When MgZn(SeCN)4 in P-1 is calculated with r²SCAN, the mean atomic volume is 20 Å³ per atom. We ran r²SCAN on YP2O6F in I2_12_12_1 and found that its mean atomic volume is 15 Å³ per atom.